## MoS$_2$, 6 layers, stacking sequence AbA/BcB/CaC/AbA/BcB/AbA, sites labeled bottom to top, uppercase for anions and lowercase for cations
rev-vdW-DF2 with spin-orbit coupling results
remark: not checked against measurements
V_2 − V_1 (mean electrostatic potential at each layer's atoms, layers numbered from the bottom): -53.0 mV
V_3 − V_2 (mean electrostatic potential at each layer's atoms, layers numbered from the bottom): -63.2 mV
V_4 − V_3 (mean electrostatic potential at each layer's atoms, layers numbered from the bottom): -63.3 mV
V_5 − V_4 (mean electrostatic potential at each layer's atoms, layers numbered from the bottom): -61.6 mV
V_6 − V_5 (mean electrostatic potential at each layer's atoms, layers numbered from the bottom): 51.2 mV

## a 3-layer stack of α-In2Se3-type Ga2Se3 (fourfold side down) in AbBcA BcCaB CaAbC stacking, sites lettered from the bottom, anions in capitals
optB86b-vdW results
remark: not checked against measurements; rough, as the gap is nearly or fully closed
V_2 − V_1 (mean electrostatic potential at each layer's atoms, layers numbered from the bottom): -573.1 mV
V_3 − V_2 (mean electrostatic potential at each layer's atoms, layers numbered from the bottom): -519.3 mV

## AbbA–BccB–CbbC–BaaB-stacked 4L GaS, sites labeled bottom to top, uppercase for anions and lowercase for cations
r2SCAN+rVV10 results
remark: not checked against measurements
V_2 − V_1 (mean electrostatic potential at each layer's atoms, layers numbered from the bottom): -4.0 mV
number of electrons transferred per unit area from layer 1 to layer 2 above it: 0.49 ×10¹² cm⁻²
V_3 − V_2 (mean electrostatic potential at each layer's atoms, layers numbered from the bottom): 0.3 mV
number of electrons transferred per unit area from layer 2 to layer 3 above it: -0.01 ×10¹² cm⁻²
V_4 − V_3 (mean electrostatic potential at each layer's atoms, layers numbered from the bottom): -17.2 mV
number of electrons transferred per unit area from layer 3 to layer 4 above it: 0.55 ×10¹² cm⁻²